DFT results

When Si on As's site with added H near the interface of Al2O3 on As-terminated In0.5Ga0.5As(001) (3.8 Å deep in In₀.₅Ga₀.₅As, interface 1, top As-terminated In₀.₅Ga₀.₅As(001)/Al₂O₃ interface) is calculated with r²SCAN (remark: one site in one model; not checked against measurements), the hydrogen binding energy relative to the interstitial 9.1 Å inside In₀.₅Ga₀.₅As, with the Fermi level at the valence band maximum of In₀.₅Ga₀.₅As (positive if bound) is 0.94 eV, the hydrogen binding energy (> 0 if bound) relative to the interstitial 9.1 Å within In₀.₅Ga₀.₅As, E_F at mid-gap of In₀.₅Ga₀.₅As is 0.94 eV and the hydrogen binding energy (> 0 if bound) relative to the interstitial 9.1 Å within In₀.₅Ga₀.₅As, E_F at the CBM of In₀.₅Ga₀.₅As is 0.94 eV.